## w-aluminium nitride, B$_{Al}$–V$_{N}$ complex, charge +1, atom: Al with 3 N at 1.88 to 1.90 Å, 1.9 Å from the defect
r2SCAN results
remark: the vacancy's electrons may be shared out unevenly
Bader charge of Al (ground state): 1.82 e
change in the Bader charge of Al (from the perfect crystal): -0.58 e

## the reaction Hdmap* → dmap* + H* on Ni-terminated δ-Ni2Si(100) (axes b < a < c), Hdmap: 1-dimethylamino-2-propanol, dmap: 1-dimethylamino-2-propoxide
r2SCAN+rVV10//rev-vdW-DF2 results
remark: the same calculation in rev-vdW-DF2 missed its lab check
activation barrier from the adsorbed reactant: 0.96 eV
energy of the transition state relative to the gas-phase reactant: -1.16 eV

## ferroelectric lithium metaniobate, Zn$_{Li}$
HSE06 results
remark: this method missed its lab check on levels
zero phonon line (hole capture at charge 0): 4.71 eV
relaxation energy (hole capture at charge 0): 0.73 eV
mean phonon energy (hole capture at charge 0): 81 meV
lower bound on the Huang Rhys factor (hole capture at charge 0): 9.1
classical barrier to nonradiative capture (hole capture at charge 0): 5.38 eV
emission peak if radiative (hole capture at charge 0): 3.97 eV

## non-crystalline In-Zn oxide of metal composition In:Zn = 1:5, Zn atom (bonded to 4 O; 3.73 Å from the defect) at an O vacancy (charge +2; the missing O was bonded to 4 Zn; nearest metals Zn at 2.1 Å, Zn at 2.5 Å, Zn at 2.6 Å, Zn at 2.7 Å and Zn at 3.7 Å)
r2SCAN results
remark: not checked against measurements; a learned potential made the glass; includes a lasting rearrangement of the glass; without the cell's charged background, about 0.2 eV higher per unit of positive charge; with the core hole its sign may differ
initial-state Zn 1s binding-energy shift (relative to its element's mean in the defect-free film): 0.04 eV
initial-state Zn 1s binding-energy shift (relative to the same atom without the defect): 0.16 eV

## wet-etch step in which HF(aq) with HCl(aq) cleaves the Si-Si bond of Si(SiH$_{3}$)F$_{2}$-SiH$_{3}$ (cluster model of Si), 1 mol dm⁻³ preassociated etchant, 3 further water molecules treated explicitly, direct adduct-free route, not the lowest-lying one located
ωB97M-V/C-PCM//B3LYP-D4 results
remark: this method missed its lab check
Gibbs energy barrier at 25 °C (largest rise from the reactants or any minimum reached first): 122.0 kJ/mol

## clean W(110) surface, reaction Mo(C6H6)2 → C12H11Mo* + H* (by C-H scission) at a full inhibitor layer of (dimethylamino)trimethylsilane (bound by SiMe3(NMe2) → SiC5H14N* + ½ H2; 2.0 per nm²), cell footprint 1.48 nm²
optB88-vdW//r2SCAN+rVV10 results
remark: not checked against measurements; a structure isn't fully relaxed; no path to this product was searched; the inhibitors move aside, over an unknown barrier
reaction energy (from the separated reactants to the adsorbed products): -1.49 eV

## Ge–Si bond cleavage in Ge(SiH$_{3}$)(OH)$_{2}$-SiH$_{3}$ (a cluster model of SiGe) by NH$_{2}$O⁻ in aqueous solution, 3 additional explicit H₂O, etchant at 1 mol L⁻¹, associative reaction path
ωB97M-V/SMD//B3LYP-D4 results
remark: this method missed its lab check
Gibbs energy of the reactant complex relative to the separated reactants (25 °C): -3.6 kJ/mol
Gibbs energy of the first transition state relative to the separated reactants (Ge-O forms and H transfer, 25 °C): 16.5 kJ/mol
Gibbs energy of the first intermediate relative to the separated reactants (adduct, 25 °C): 1.6 kJ/mol
Gibbs energy of the second transition state relative to the separated reactants (Ge-Si breaks, 25 °C): 72.0 kJ/mol
Gibbs energy of the second intermediate relative to the separated reactants (with the bond broken and a new group on the center, 25 °C): 62.6 kJ/mol
Gibbs energy of the third transition state relative to the separated reactants (H transfer, 25 °C): 69.4 kJ/mol

## m-hafnium(IV) oxide, Cu$_{Hf}$, N↑ − N↓ equivalent to 2 μB at q = -1 and 1 μB at q = -2, higher-lying local minimum at q = -2
HISS results
remark: the spin is unsure; the host also self-traps holes; such values missed their lab check
emission width at 0 K (hole capture at charge -2): 0.51 eV